{"formula": "Pt2Al3", "sg": "P-3m1", "case": "0.2 at.% excess Pt", "xc": "r²SCAN + dilute-defect thermodynamics", "remark": "this method missed its lab check on diffusion in compounds; a lower path may exist", "effective activation energy of Pt vacancy diffusion along the c axis at 300 °C (formation + migration) [eV]": 6.19, "total effective activation energy Q_c for diffusion parallel to the c axis by the Al antisite/vacancy defect pair at 300 °C, sum of formation and migration terms [eV]": 10.62, "total effective activation energy Q_c for diffusion parallel to the c axis by the Pt antisite/vacancy defect pair at 300 °C, sum of formation and migration terms [eV]": 2.09, "effective E_a of diffusion by the divacancy mechanism at 300 °C, c direction, sum of formation and migration energies [eV]": 5.77, "effective activation energy of Pt interstitial diffusion along the c axis at 300 °C (formation + migration) [eV]": 3.29}
{"formula": "Pt2Si", "sg": "I4/mmm", "case": "0.2 at.% excess Pt", "xc": "r²SCAN + dilute-defect thermodynamics", "remark": "this method missed its lab check on diffusion in compounds", "effective E_a of diffusion by the Pt vacancy mechanism at 300 °C, basal plane, sum of formation and migration energies [eV]": 3.02, "effective activation energy for divacancy-mediated diffusion in the basal plane at 300 °C (formation + migration) [eV]": 2.75, "effective activation energy of diffusion perpendicular to the c axis at 300 °C, Pt interstitial mechanism, formation and migration included [eV]": 3.30, "effective activation energy of diffusion perpendicular to the c axis at 300 °C, Si interstitial mechanism, formation and migration included [eV]": 5.42}